First-principles data

We ran r²SCAN+rVV10 on Gd-doped antipolar orthorhombic Pbca Hf0.5Zr0.5O2 with 6.25% Gd on the cation sites and 1.56% charge-compensating O vacancies on the O sites (in-plane cell vectors of the polar phase's (111) plane scaled by +2% biaxial strain, own orientation of lowest energy, one special quasi-random Hf15Zr15Gd2O63 cell) (remark: not checked against measurements) and found that its energy above the polar Pca2_1 film is -9.6 meV per formula unit. When Ruddlesden-Popper Sr5Ti4O13 ((001) film at -3% biaxial strain, space group Ccce) is calculated with DD-PBE0 on r²SCAN+rVV10 geometries (remark: not checked against measurements), the calculated VBM–CBM gap is 3.7 eV. When ZnO (P63mc) with B on 2.78% of the Zn sites (1.2×10²¹ cm⁻³) (periodic array of neutral dopants, at the undoped r2SCAN lattice, no spin-orbit coupling) is calculated with LAK on r²SCAN geometries (remark: not checked against measurements), the E_F − E_C (undoped host with the same number of electrons in jellium) is 1.185 eV. When the elementary step Co(PF3)2* → Co(PF3)* + PF3* on CoSi(100) with mixed Co/Si termination is calculated with r²SCAN+rVV10//rev-vdW-DF2 (remark: this method puts whole depositions too far uphill; a bond is so stretched that an adsorbate may be little more than its pieces; the energy of spin polarization is rev-vdW-DF2's; the slab's lower magnetic state isn't used), the ΔE_r (each adsorbed species calculated separately) is 0.04 eV.